Computed values

## Rb2K2BeAsP (R3m), -3% uniaxial strain along [11-20], other dimensions held
r2SCAN results
lowest optical phonon at the zone centre (negative if imaginary): 38.81 cm⁻¹
mean electronic relative permittivity: 4.122
long-wavelength refractive index (mean over directions): 2.030

## monoclinic barium aluminum oxide Ba₂Al₂O₅ (C2/m, no. 12)
HSE06 results
theoretical smallest direct gap: 5.622 eV

## tetragonal Ag-Cu compound AgCu₅ (P4/mmm, no. 123), ε_[110] = -1.5%, uniaxial
WC results
density of states within about 0.2 eV of the Fermi level: 0.291 states/eV per atom

## Cd2Zn5Se7 (R3m), on the lattice of Cd2Zn5S7
HSE06 results
theoretical band gap: 2.22 eV

## tetragonal Ru-In compound RuIn₃ (P4₂/mnm, no. 136), shear strain of +2.4% between the [001] and [110] directions
r2SCAN results
lowest optical phonon at the zone centre (negative if imaginary): 48.10 cm⁻¹

## tetragonal lanthanum rhodium nickel boride LaRh₂NiB (P4/mmm, no. 123), in the ScRh₂NiB lattice
LDA results
net moment: 0.00 μB per atom

## rhombohedral lead bismuth oxide PbBi₂O₄ (R3̄m, no. 166)
r2SCAN+rVV10 results
energy of formation: -1.17 eV per atom

## cubic Rh-Ni compound RhNi₇ (Fm3̄m, no. 225)
HSE06 results
lowest optical phonon at the zone centre (negative if imaginary): 125.3 cm⁻¹

## ScGaAl2N4 (Pmm2), +1% biaxial strain in the (001) plane
mBEEF results
theoretical smallest direct gap: 3.249 eV

## hexagonal Sr-Cu-Al compound SrCu₂Al₉ (P6/mmm, no. 191)
WC results
density of states within about 0.4 eV of the Fermi level: 0.407 states/eV per atom

## rock-salt titanium carbide (Fm3̄m, no. 225), ε_[001] = +0.75%, uniaxial
r2SCAN results
resistivity times mean free path, ρλ (along c): 23.27 10⁻¹⁶ Ω m²
energy relative to the unstrained cell: 0.780 meV/atom
uniaxial stress, positive in tension: 3.329 GPa

## kotulskite (PdTe) (P63/mmc), -2.25% uniaxial strain along [0001]
PBEsol results
remark: without LO-TO splitting
top optical phonon: 210 cm⁻¹